DFT results

formula  space group  functional  result
Ba5Sb3P  Cmc21  PET-OMAD-S (machine-learned potential)  highest phonon frequency at q = 0 for the cell used in the calculation 249.6 1/cm; mixing energy relative to Ba₅P₄ and Ba₅Sb₄ in the Cmce structure 32.27 meV/atom
CdCa₃O₄  Cmmm, #65  PBEsol  highest phonon frequency at q = 0 for the cell used in the calculation 469.2 1/cm
SnTiO₄  I4₁md, #109  r2SCAN  highest phonon frequency at q = 0 for the cell used in the calculation 780.4 1/cm; mixing energy relative to TiO₂ and SnO₂ in the P42/mnm structure 41.75 meV/atom
ZnBa₂O₂BrCl  Cm, #8  LDA  highest phonon frequency at q = 0 for the cell used in the calculation 704.1 1/cm; mixing energy relative to Ba₂ZnO₂Cl₂ and Ba₂ZnO₂Br₂ in the C2/m structure 5.219 meV/atom
Ga₂AgNaTe₄  I4̄, #82  HSE06  highest phonon frequency at q = 0 for the cell used in the calculation 207.3 1/cm
Ti6SnPb  Amm2  MACE-MPA-0 (machine-learned potential)  highest phonon frequency at q = 0 for the cell used in the calculation 194.5 1/cm; mixing energy relative to Ti₃Sn and Ti₃Pb in the Cmcm structure 1.902 meV/atom
zircon-type lanthanum vanadate  -  PBEsol  highest phonon frequency at q = 0 for the cell used in the calculation 868.3 1/cm
SnGe₃O₈  R3̄, #148  HISS  highest phonon frequency at q = 0 for the cell used in the calculation 792.0 1/cm
Pb₄MgTeS₃Se  Cm, #8  HSE06  highest phonon frequency at q = 0 for the cell used in the calculation 232.7 1/cm; mixing energy relative to MgPb₄S₄Se and MgPb₄Te₄Se in the C2/m structure 24.69 meV/atom
Sn₃SSeTe  Cm, #8  r2SCAN  highest phonon frequency at q = 0 for the cell used in the calculation 203.9 1/cm
AgBS2  I-42d  r2SCAN+D4  highest phonon frequency at q = 0 for the cell used in the calculation 654.6 1/cm
Bi₄S₄Br₂ICl  Fmm2, #42  HSE06+D3  highest phonon frequency at q = 0 for the cell used in the calculation 289.7 1/cm